{"compound": "InGaZnO4", "space_group": "P2/m", "system": "Zn on In's site, with its cations ordered, in its lowest form at each charge", "method": "DD-r2SCAN", "remark": "the supercell may bias an open shell's anisotropy; not checked against measurements", "rate of change of formation energy with (001) in-plane biaxial tensile strain at charge 0 [meV/%]": 111, "slope of defect formation energy vs. axial tensile strain, uniaxial stress in the [100] direction, q = 0 [meV/%]": 16}
{"compound": "beta-Ga2O3", "space_group": "C2/m, #12", "system": "Li_Ga-Va_O pair, ground-state configuration in each charge state", "method": "DD-r2SCAN", "remark": "the supercell may bias an open shell's anisotropy; not checked against measurements", "biaxial strain coefficient of the formation energy ((001) plane, tensile strain positive) in charge state +1, Fermi energy at the valence-band maximum [meV/%]": -66, "strain coefficient of the formation energy for uniaxial stress along [100], tension positive, charge state q = +1, E_F = VBM [meV/%]": 2}
{"compound": "cubic In2O3", "system": "F_O-N_O pair, ground-state configuration in each charge state", "method": "HSE06", "remark": "the supercell may bias an open shell's anisotropy; not checked against measurements", "lowest (most negative or least positive) strain derivative of the formation energy among defect orientations, (001) biaxial tension, charge state +1, Fermi level at the valence band maximum [meV/%]": -72, "(dE_f/dε_∥)_max over orientations, (001) biaxial strain, tension positive, q = +1, E_F = E_VBM [meV/%]": -31, "rate of change of the formation energy with uniaxial-stress tensile strain along [110], q = +1, Fermi energy at the valence band edge, lowest value over orientations [meV/%]": -53, "formation energy change per unit tensile strain under [110] uniaxial stress, highest value over orientations, q = +1, E_F at the valence band maximum [meV/%]": 4}
{"compound": "alpha-quartz SiO2", "system": "N_O-F_i pair, ground-state configuration in each charge state", "method": "r2SCAN", "remark": "the supercell may bias an open shell's anisotropy; not checked against measurements", "biaxial strain coefficient of the formation energy ((001) plane, tensile strain positive) in charge state +1, Fermi energy at the valence-band maximum [meV/%]": -34, "rate of change of the formation energy with uniaxial-stress tensile strain along [100], q = +1, Fermi energy at the valence band edge, lowest value over orientations [meV/%]": -22, "formation energy change per unit tensile strain under [100] uniaxial stress, highest value over orientations, q = +1, E_F at the valence band maximum [meV/%]": -3}